Calculated properties

Calculations on intermetallic La2Zn3Ga4Al in No. 115 with r2SCAN yield a C11 of 134 GPa, a C12 of 36.5 GPa, a C13 of 63.9 GPa, a C33 of 123 GPa, a C44 of 55.3 GPa and a C66 of 53.0 GPa.